First-principles data

tetragonal NaLiSnS2 (No. 129) by HSEsol => formation energy per atom -0.94 eV/atom
rhombohedral PuCm2O5 (No. 166) by DFT (r2SCAN) => formation energy per atom -3.52 eV/atom
Pb2Fe5O9 (Cm) by r2SCAN+U => formation energy per atom -1.51 eV/atom
monoclinic nitrogen(IV) oxide (NO2) (No. 11) by r2SCAN+D4 => formation energy per atom -0.11 eV/atom
orthorhombic BiAuOBr2 (No. 67) by r2SCAN+rVV10 => formation energy per atom -0.80 eV/atom
tetragonal lithium tetrathioantimonate (Li3SbS4) (No. 121) by DFT (r2SCAN) => formation energy per atom -0.99 eV/atom
tetragonal Ag2MnGeS4 (No. 82) by DFT (r2SCAN) => formation energy per atom -0.52 eV/atom
tetragonal Pt4AlSi (No. 123) by DFT (PBEsol) => formation energy per atom -0.79 eV/atom
rhombohedral Ca3HfTe2Br6 (No. 166) by r2SCAN+rVV10 => formation energy per atom -1.95 eV/atom
monoclinic disodium carbonate (Na2CO3) (No. 12) by PBE0 => formation energy per atom -1.79 eV/atom [experiment: formation enthalpy = -1130.7 kJ/mol (298.15 K)]
orthorhombic ThCuTlPo3 (No. 63) by r2SCAN+rVV10 => formation energy per atom -0.61 eV/atom
orthorhombic V4B5C (No. 63) by DFT (r2SCAN) => formation energy per atom -0.77 eV/atom
rhombohedral In2CrWO6 (No. 148) by DFT (r2SCAN) => formation energy per atom -1.75 eV/atom
cubic TmScPt2 (No. 225) by DFT (PBE) => formation energy per atom -1.22 eV/atom
tetragonal La2Au2Pb (No. 127) by DFT (PBE) => formation energy per atom -0.81 eV/atom
rhombohedral Bi3InTe6 (No. 160) by r2SCAN+rVV10 => formation energy per atom -0.29 eV/atom
tetragonal palladium(IV) fluoride (PdF4) (No. 109) by r2SCAN+rVV10 => formation energy per atom -1.39 eV/atom
hexagonal Cs2FeCrF8 (No. 189) by r2SCAN+rVV10 => formation energy per atom -3.03 eV/atom
orthorhombic ZrCrB4 (No. 65) by DFT (PBE) => formation energy per atom -0.72 eV/atom
cubic TlBe2F5 (No. 213) by DFT (r2SCAN) => formation energy per atom -3.10 eV/atom
orthorhombic YCo2B6 (No. 65) by DFT (PBE) => formation energy per atom -0.46 eV/atom
AcMnAsO (P4/nmm) by DFT (r2SCAN) => formation energy per atom -2.18 eV/atom
CrO(OH) (Pnma) by DFT (PBE) => formation energy per atom -1.61 eV/atom [experiment: Cr2O3(H2O) (phase not stated): formation enthalpy = -360 kcal/mol, or -1.95 eV/atom (298 K)]
PtCuGa (Pnma) by DFT (r2SCAN) => formation energy per atom -0.44 eV/atom